{"formula": "Zr substituting for Cu at the (101)[010] symmetric tilt grain boundary in θ-CuAl2", "case": "substituting for Cu 0.2 Å from the boundary plane, one solute atom per 0.92 nm²", "xc": "DFT-r2SCAN", "remark": "not checked against measurements; a lower structure of the clean boundary exists; a lower, rearranged form isn't counted; may depend strongly on the coverage; the solute relaxes over 1 Å off that site", "E_seg relative to a substitutional site in bulk CuAl2 (negative if bound) [eV]": -1.16}
{"formula": "W-for-Cu substitution at the coincidence-site-lattice interface of θ-CuAl2(001) (Al-terminated) and TaN(0001) (WC-type, Ta-terminated)", "case": "solute coverage 1 atom per 1.08 nm², 3:15 coincidence cell, 15° rotation, TaN strained 0.1% and -3.7%", "xc": "DFT-r2SCAN", "remark": "not checked against measurements; an idealized interface, with no sites tried inside the TaN", "segregation energy at the most stable site, relative to a substitutional site in bulk CuAl2 (negative = favorable segregation) [eV]": -1.38}